First-principles data

Within r²SCAN on HSE06 geometries, Li substituting for Ga complexed with Si substituting for Ga in beta-Ga2O3 [C2/m] (charge 0, spin 1/2, on the Ga site with 4 O at a mean 1.84 Å and the Ga site with 4 O at a mean 1.84 Å, about C1 symmetry, nucleus: Ga with 4 O at 1.83 to 1.86 Å, 3.3 Å from the atom with the most spin) is found to have a quadrupole coupling eQVzz/h of ⁶⁹Ga of 16.1 MHz and a net spin on the atom (in its Voronoi cell) of -0.002 electrons.